Q: What does GGA-PBEsol give for a neutral cadmium vacancy defect (VCd) (site 3 of 3) in monoclinic Pb$_{4}$Cd$_{3}$S$_{7}$ (Cm) (relative to the pure elements, supercell of 42 atoms)?
A: The energy of formation is 2.20 eV.

Q: What does LDA give for a neutral arsenic vacancy defect (VAs) in orthorhombic Al$_{4}$PAsSb$_{2}$ (Amm2) (relative to the pure elements, supercell of 48 atoms) (remark: doubtful: it includes the strain energy of another functional's geometry)?
A: The energy of formation is 3.82 eV.

Q: What does r²SCAN give for a neutral tellurium vacancy defect (Va$_\text{Te}$) (site 2 of 4) in trigonal MoVTe$_{4}$ (P$\bar{3}$m1) (relative to the pure elements, supercell of 36 atoms) (remark: doubtful: it includes the strain energy of another functional's geometry)?
A: The energy of formation is 0.16 eV.

Q: What does r²SCAN give for a neutral Fe vacancy in Ta2FeB2 (P4/mbm) (30-atom cell, from the pure elements) (remark: doubtful: it includes the strain energy of another functional's geometry)?
A: The energy of formation is 2.13 eV.

Task: estimate the HSE06+D3(BJ) result for a neutral selenium antisite on the sulfur site (SeS) (site 2 of 2) in trigonal Hf$_{4}$S$_{2}$Se$_{5}$Te (P3m1) (relative to the pure elements, supercell of 48 atoms) (remark: doubtful: it includes the strain energy of another functional's geometry).
Answer: energy of formation 0.46 eV

Task: estimate the r²SCAN result for a neutral copper vacancy defect (VCu) (site 1 of 2) in tetragonal Ti$_{2}$RhPtCu$_{2}$Al$_{2}$ (P$\bar{4}$m2) (relative to the pure elements, supercell of 32 atoms).
Answer: energy of formation 0.40 eV

Q: What does N12 give for a neutral gallium vacancy defect (VGa) (5-fold site) in tetragonal Ca$_{2}$Rh$_{4}$InGa$_{3}$ (P$\bar{4}$m2) (relative to the pure elements, supercell of 30 atoms) (remark: doubtful: it includes the strain energy of another functional's geometry)?
A: The energy of formation is 2.35 eV.

Task: estimate the GGA-PBEsol result for a neutral iron vacancy defect (VFe) (site 3 of 6) in orthorhombic Fe$_{14}$CoGe (Cmmm) (relative to the pure elements, supercell of 32 atoms).
Answer: energy of formation 2.52 eV

Q: What does GGA-PBEsol give for a neutral tin vacancy defect (VSn) in tetragonal MgTl$_{2}$SnS$_{4}$ (I$\bar{4}$2m) (relative to the pure elements, supercell of 32 atoms) (remark: doubtful: the cell's symmetry or starting geometry may have kept it from a lower structure)?
A: The energy of formation is 5.22 eV.

Q: What does r²SCAN give for a neutral iron vacancy defect (VFe) in tetragonal Mg$_{2}$FePd$_{9}$ (P4/mmm) (relative to the pure elements, supercell of 48 atoms)?
A: The energy of formation is 1.78 eV.

Task: estimate the MACE-MPA-0 (machine-learned potential) result for a neutral magnesium vacancy defect (VMg) (14-fold site) in monoclinic CaMg$_{8}$Al$_{4}$ (C2/m) (relative to the pure elements, supercell of 26 atoms).
Answer: energy of formation 0.91 eV

Q: What does HSE06 give for a neutral bismuth vacancy defect (VBi) in trigonal CaMn$_{2}$Bi$_{2}$ (P$\bar{3}$m1) (relative to the pure elements, supercell of 30 atoms) (remark: doubtful: it includes the strain energy of another functional's geometry)?
A: The energy of formation is 3.06 eV.

Q: What does GGA-PBEsol give for a neutral scandium vacancy defect (VSc) in hexagonal Sc$_{3}$Pd$_{2}$Zn$_{3}$ (P$\bar{6}$2m) (relative to the pure elements, supercell of 24 atoms)?
A: The energy of formation is 2.59 eV.

Task: estimate the LDA result for a neutral H vacancy (site 4 of 4) in ZnN2H4Te (P21) (32-atom cell, from the pure elements) (remark: doubtful: it includes the strain energy of another functional's geometry).
Answer: energy of formation 2.26 eV

Q: What does MACE-MPA-0 (machine-learned potential) give for neutral interstitial neon (Ne$_\text{i}$) in tetragonal CsKNa$_{2}$Te$_{2}$ (P4mm) (relative to the pure elements, supercell of 24 atoms)?
A: The energy of formation is 0.18 eV.

Q: What does r²SCAN give for a neutral Pt vacancy (site 3 of 3) in BaPt3 (C2/m) (36-atom cell, Pt-rich)?
A: The energy of formation is 1.63 eV.